Simulation summary

Formula, Symmetry, Theory, Isochoric specific heat at 298 K [J/(g K)]
Al2CTe, I-42d, r2SCAN, 0.406